First-principles data

When LaCo$_{2}$Ge [P6$_{3}$/mmc, #194] is calculated with DFT (r2SCAN), the nearest neighbours (Co–Ge) is 2.41 Å and the nearest neighbours (La–Co) is 2.78 Å.
We ran r2SCAN+rVV10 on Cs2ThI4Br2 [C2/m] and found that its nearest neighbours (Th–Br) is 2.80 Å, its nearest neighbours (Th–I) is 3.08 Å and its nearest neighbours (Cs–Br) is 3.70 Å.